First-principles data

hydrogen-covered Si(001)-(2×1) surface, apart from the reaction site, with one carbon atom in the nearest equivalent top-layer site that has no bond to the reaction site, reaction Ge2H6(g) → GeH3* + GeH3* (dissociative adsorption) at the two atoms of one dimer (bare Si and bare Si), surface cell area 2.36 nm² | transition-state theory on r²SCAN+rVV10 (remark: this method missed its lab check on barriers; a lower path may exist) | log10 of the reaction rate per free site in s⁻¹ from the gas at 1 Torr and 400 °C: 1.3 | log10 of the reaction rate per free site in s⁻¹ from the gas at 1 Torr and 600 °C: 1.4 | log10 of the reaction rate per free site in s⁻¹ from the gas at 1 Torr and 800 °C: 1.6 | log10 of the reaction rate per free site in s⁻¹ from the gas at 1 Torr and 1000 °C: 1.7 | log k (base 10, s⁻¹) referenced to the adsorbed state, T = 400 °C: 9.3 | log k (base 10, s⁻¹) referenced to the adsorbed state, T = 600 °C: 10.1
MgO in No. 225, pure shear stress on the (111) plane in the [11̄0] direction | PBEsol (remark: not checked against measurements; in r2SCAN an instability sets in before the peak) | engineering shear strain at peak shear stress: 28 %
clean Ru(0001), reaction Hf(MeCp)2Me(OMe) → Hf(MeCp)2(OMe)* + Me* (Hf(MeCp)2Me(OMe) = methoxo(methyl)bis(methylcyclopentadienyl)hafnium) at a full inhibitor layer of 3-hexyne (bound by hexyne → C6H9* + ½ H2; 3.2 per nm²), supercell area 1.57 nm², p_gas = 10 Pa | transition-state theory on rev-vdW-DF2//r²SCAN+rVV10 (remark: not checked against measurements; a product has no bond to the surface, and might desorb; an unconfirmed saddle; the product can fall back, so it assumes a further step that takes 1 s; with estimated vibrations) | log10 of the net rate per site in s⁻¹ at 150 °C, ignoring competing reactions: -26.6 | log10 of the net rate per site in s⁻¹ at 250 °C, ignoring competing reactions: -22.4 | log10 of the net rate per site in s⁻¹ at 350 °C, ignoring competing reactions: -20.4
an adlayer of PF3 on Al-terminated NiAl(100), 1.0 nm² cell | optB88-vdW//rev-vdW-DF2 (remark: not checked against measurements) | coverage-averaged adsorption energy at 1.0/nm², per adsorbate, negative when stable: -2.42 eV | coverage-averaged adsorption energy at 2.0/nm², per adsorbate, negative when stable: -2.36 eV | coverage-averaged adsorption energy at 3.0/nm², per adsorbate, negative when stable: -2.30 eV